Computed values

Electrons in the conduction band of tetragonal TmAgTe2 was studied in HSE06, where its Seebeck coefficient at room temperature and a carrier concentration of 1e+18 cm⁻³ equals -509 μV K⁻¹, its Seebeck coefficient at room temperature and a carrier concentration of 1e+19 cm⁻³ equals -316 μV K⁻¹, its Seebeck coefficient at room temperature and a carrier concentration of 1e+20 cm⁻³ equals -142 μV K⁻¹ and its Seebeck coefficient at room temperature and a carrier concentration of 1e+21 cm⁻³ equals -48 μV K⁻¹.

Within HSE06 + SOC, GaSe2 (space group P1) is found to have an intrinsic electrical conductivity divided by the relaxation time at 900 K of 0.00070 ×10¹⁸ per Ω m s.

Zr2Pt2InBi (space group I-42d) was studied in r2SCAN, where its nearest-neighbour Zr–Pt distance equals 2.73 Å, its nearest-neighbour Pt–In distance equals 2.77 Å and its nearest-neighbour Pt–Bi distance equals 2.81 Å.

BaMg4Si3 (space group P4/mmm) was studied in HSE06 + SOC, where its intrinsic electrical conductivity divided by the relaxation time at room temperature equals 27 ×10¹⁸ per Ω m s, its intrinsic electrical conductivity divided by the relaxation time at 600 K equals 31 ×10¹⁸ per Ω m s and its intrinsic electrical conductivity divided by the relaxation time at 900 K equals 37 ×10¹⁸ per Ω m s.

V6O7F5 (space group P1) was studied in r²SCAN+U and HSE06, where its high-frequency dielectric constant equals 4.91, its ionic contribution to the dielectric constant equals 11.2, its optical index n equals 2.22, its double refraction equals 0.340, its below-gap reflectance equals 0.143 and its electronic contribution to the polarizability equals 26.1 Å³ per formula unit.

BaNdZn3GaO7 (space group P63mc) was studied in r2SCAN (remark: has imaginary modes; without LO-TO splitting), where its ω_max(Γ) equals 694 cm^-1.

BaAlSiH (space group P3m1) was studied in r2SCAN (remark: signs depend on the cell's orientation), where its Pockels tensor component r33 (electronic part) equals -12.1 pm/V, its Pockels tensor component r51 (electronic part) equals -1.91 pm/V, its Pockels tensor component r22 (electronic part) equals -0.28 pm/V and its Pockels tensor component r13 (electronic part) equals -1.55 pm/V.

Within r²SCAN + SOC, electrons in the conduction band of Ba3Cd2Sb4 (space group C2/m) (remark: The undoped crystal's own electrons and holes change the coefficient by 10 μV/K or more up to 10²⁰ per cm³ at 300 K, up to 10²⁰ at 600 K and up to 10²⁰ at 900 K, and the second set's often at heavier doping and lower temperature too. Those values hang on the overlap, and on giving electrons and holes the same relaxation time. r2SCAN can close a real gap. HSE06 gives these bands no gap) is found to have a Seebeck coefficient at 600 K and a carrier concentration of 1e+18 cm⁻³ of -9 μV K⁻¹, a Seebeck coefficient at 600 K and a carrier concentration of 1e+19 cm⁻³ of -11 μV K⁻¹, a Seebeck coefficient at 600 K and a carrier concentration of 1e+20 cm⁻³ of -26 μV K⁻¹ and a Seebeck coefficient at 600 K and a carrier concentration of 1e+21 cm⁻³ of -21 μV K⁻¹.